Calculated properties

Measurements on bulk PbTe (rocksalt, Fm-3m) find a smallest direct gap of 0.32 eV (300 K, direct). According to DFT-r2SCAN, the (110) face of altaite (lead monotelluride) (d$_{slab}$ = 11.4 Å) has a calculated minimum direct energy gap of 0.736 eV. At the DFT-r2SCAN level, a neutral C interstitial in Ti5Te8 (C2/m) (26-atom cell, Te-rich) shows an energy of formation of 1.79 eV. According to DFT-r2SCAN, a slab model of the (100) surface of SrAg$_2$GaSi (thickness ≈ 9 Å, indices referred to the ordered cell, Zn substituted for the outermost Ag) has an electronic DOS in a window of about ±0.2 eV centered on the Fermi energy of 0.407 states/eV per atom. According to DFT-HSE06, the (110) surface of SrLa5In4 (P4/mmm) (5.5 Å film) has an electronic DOS in a window of about ±0.2 eV centered on the Fermi energy of 0.693 states/eV per atom.